DFT results

Li2VCl6 (space group R-3), bands: r2scan by constrained RPA (on r2SCAN's bands without spin) → Hubbard parameter U of the frontier d bands in the constrained random-phase approximation 3.6 eV, constrained-RPA Hund's rule coupling in the frontier d manifold 0.41 eV, correlation strength U/W of the frontier d bands from constrained RPA 11.05, energy needed to transfer an electron from one ion to another, normalized by its orbitals' broadening from hopping 7.53
Ga3Al5O12 (space group R3c) by r2SCAN meta-GGA → ΔEf -2.83 eV per atom
BiIn2O3F3 (space group P21/c) by r2SCAN+rVV10 → volume per atom 13.2 Å^3/atom
SrLuScGa2OS6 (space group P312) by r2SCAN+rVV10 → ΔEf -1.81 eV per atom
PbMn2Ti3O12 (space group P-421m) by r2SCAN+U → bulk modulus 217 GPa
Zr8Rh4PdCu3Sn8 (space group P-4) by r2SCAN meta-GGA → average formation energy E_f for a vacancy set 2.60 eV
Cu6MgO8 (space group Fm-3m) by r2SCAN meta-GGA → modulus of rigidity (G) 40 GPa, Young's modulus E 109 GPa
Be3TeSe2 (space group I-4m2) by r2SCAN meta-GGA → high-frequency dielectric constant ε∞ (r2SCAN) 6.08